DFT results

stillwellite-type LaGeBO5 (space group P3_1), germanium antisite on the lanthanum site by DD-RSH-CAM → (1+/1-) transition level above the valence band 3.21 eV, (1+/1-) transition level below the conduction band 4.72 eV
triclinic Ag2Mo2O7, fluorine substituting for oxygen, crystallographic site 2i, (x, y, z) = (0.17, 0.05, 0.67) by HSE06 hybrid DFT (remark: further charges may be stable) → (1+/0) donor level above the valence band 2.14 eV, (1+/0) donor level below the conduction band 0.94 eV
CsLiHgTe2 (space group I-4m2), missing cesium atom by r2SCAN+rVV10 with HSE06 band edges → (0/1-) acceptor level above the valence band 0.04 eV, (0/1-) acceptor level below the conduction band 1.46 eV
NaBa3TaO6 (space group R-3c), Ta on Na's site by r2SCAN with HSE06 band edges (remark: further charges may be stable) → (4+/3+) transition level above the valence band 3.21 eV, (4+/3+) transition level below the conduction band 1.71 eV, (3+/2+) triple donor level above the valence band 3.52 eV, (3+/2+) triple donor level below the conduction band 1.40 eV, (2+/1+) double donor level above the valence band 3.76 eV, (2+/1+) double donor level below the conduction band 1.16 eV
zircon-type HfSiO4, missing hafnium atom by HSE06 hybrid DFT → (0/2-) transition level above the valence band 1.76 eV, (0/2-) transition level below the conduction band 5.48 eV
YCuSe2 (space group P2/m), magnesium substituting for yttrium, Wyckoff position 1a (0, 0, 0) by r2SCAN with HSE06 band edges → (0/1-) acceptor level above the valence band 0.03 eV, (0/1-) acceptor level below the conduction band 1.58 eV
YAP (YAlO3), missing oxygen atom, Wyckoff site 4c, atomic coordinates 0.48, 0.25, 0.58 by DD-RSH-CAM (remark: further charges may be stable) → (2+/1+) double donor level above the valence band 4.44 eV, (2+/1+) double donor level below the conduction band 4.50 eV, (1+/0) donor level above the valence band 5.12 eV, (1+/0) donor level below the conduction band 3.82 eV, (0/1-) acceptor level above the valence band 7.67 eV, (0/1-) acceptor level below the conduction band 1.27 eV
AgHg2GaS4 (space group I-42m), Si on Ga's site by HSE06 hybrid DFT → (1+/0) donor level above the valence band 1.19 eV, (1+/0) donor level below the conduction band 0.00 eV
Te3SeO8 (space group P-1), Se vacancy by HSE06 hybrid DFT (remark: From another starting structure this defect rearranged the whole cell, so a lower form exists, its energies are upper limits, and its levels may be wrong) → (2-/4-) transition level above the valence band 1.88 eV, (2-/4-) transition level below the conduction band 2.08 eV
Ba3In2P4 (space group C2/c), oxygen substituting for phosphorus, Wyckoff site 8f, x = 0.16, y = 0.09, z = 0.57 by HSE06 hybrid DFT (remark: further charges may be stable) → (1+/1-) transition level above the valence band 1.12 eV, (1+/1-) transition level below the conduction band 0.70 eV
pyrophyllite dehydroxylate (Al2Si4O11), nitrogen substituting for oxygen, crystallographic site 2i, (x, y, z) = (0.4, 0.18, 0.63) by HSE06 hybrid DFT → (0/1-) acceptor level above the valence band 2.21 eV, (0/1-) acceptor level below the conduction band 3.91 eV
La3CuGeS7 (space group P6_3), lanthanum antisite on the germanium site by r2SCAN with HSE06 band edges → (1+/1-) transition level above the valence band 0.58 eV, (1+/1-) transition level below the conduction band 2.13 eV